Simulation summary

Formula  Symmetry  Case  measured  Theory  Result
vanadium dioxyfluoride  Cc  -  -  r²SCAN  density 3.44 g/cm^3; E_hull (compound itself excluded from the hull) 2 meV per atom; cohesive energy per atom 5.45 eV/atom
Al4 Ni1 Zn1  R-3m  spin-orbit: if heavy  -  r²SCAN  300 K resistivity of 8-nm-wide square nanowires from r2SCAN, corrected for spin-orbit interaction where applicable 17.7 μΩ cm
Ba1 O2 Sr1  R-3m  temperature: 600, bands: hse06, doping: 21  -  Boltzmann transport with scattering in proportion to the density of states (r2SCAN's bands fitted to HSE06's, with spin-orbit coupling)  thermopower at 600 K for electron doping of 10²¹ cm⁻³ in the DOS scattering model -46 μV K⁻¹; Seebeck coefficient at 600 K and a hole concentration of 10²¹ cm⁻³ with a scattering rate proportional to the density of states 177 μV K⁻¹
iron trigallide  P4₂/mnm  -  -  r²SCAN  density 7.08 g/cm^3; E_hull (compound itself excluded from the hull) -18 meV per atom; cohesive energy per atom 3.40 eV/atom
cesium tin chloride  R3m  -  CsSnCl3 (monoclinic, P21/c): density = 3.46 g/cm³ (single crystal, X-ray density)  r2SCAN+rVV10  density 3.50 g/cm^3; cohesive energy per atom 3.33 eV/atom
Bi1 Ge1 Te3  R-3  temperature: 900, carriers: holes, doping: 19  -  phonons at Γ and the response to a field (r2SCAN+rVV10)  static dielectric constant εs (AMSET input) 27.8; effective energy of the polar optical phonons 15 meV
Bi2 C1 Ca6(331) surface  Fm-3m  -  -  r²SCAN  surface energy σ 0.8 J m⁻²
type-I clathrate Ba₄Pd₃Si₂₀  -  -  -  r²SCAN  density 4.24 g/cm^3; E_hull (compound itself excluded from the hull) 13 meV per atom; cohesive energy per atom 4.55 eV/atom; Fermi-level density of states 0.35 per eV per atom